Calculated properties

AgInP2SeS5 [P1] was studied in HSE06+D3, where its theoretical minimum direct energy gap equals 2.569 eV and its hole effective mass (harmonic mean over directions) equals 0.953 m_0. Au$_2$TeS [Cmc2$_1$] was studied in optPBE-vdW (remark: doubtful: it relaxed to a cell whose proportions differ from the given one's by over 8%), where its volume per atom equals 26.0 A^3/atom. Within HSE06+D3(BJ), PbP [R$\bar{3}$m] is found to have a theoretical E$_g$ of 0.00 eV. Within r2SCAN+SOC, Nb$_4$MoGe$_3$ [I4/mcm] is found to have a volume per atom of 16.3 A^3/atom. C5H7Br2N5 [Pnma] (on the lattice of C5H7Cl2N5) was studied in TASK (remark: doubtful), where its hole effective mass (harmonic mean over directions) equals 1.953 m_0. Within HSE12s, FeCu$_{12}$In$_3$ [P4/mmm] (+4.5% strain along [100], no Poisson relaxation) is found to have a theoretical E$_g$ of 0.00 eV. Within PET-OMAD-S (machine-learned potential), Zr2In2C [R-3m] is found to have a bulk modulus B$_0$ of 94 GPa. Mg$_3$Sn$_3$Se$_4$Te$_2$ [C2/m] was studied in DFT (r2SCAN), where its volume per atom equals 26.1 A^3/atom. Within MACE-MPA-0 (machine-learned potential), Hf4MoWPb2 [P4/mmm] (remark: doubtful: it relaxed to a cell whose proportions differ from the given one's by over 8%) is found to have a lowest q = 0 optical phonon frequency ν$_{opt}$ (minus sign if imaginary) of 62.37 1/cm. Within SG4, HfScCu$_2$Si$_2$ [P2$_1$/m] ((100)-plane biaxial strain: -1.2%) is found to have a DOS within ~0.4 eV of E$_F$ of 0.447 states/eV per atom. Within DFT (PBEsol), Cs$_2$SeI$_6$ [Fm$\bar{3}$m] (remark: doubtful) is found to have a direction-averaged optical dielectric constant of 7.099 and a long-wavelength index of refraction (isotropic average) of 2.664. V$_2$RhPt [P4/mmm] was studied in DFT (PBEsol), where its volume per atom equals 13.5 A^3/atom.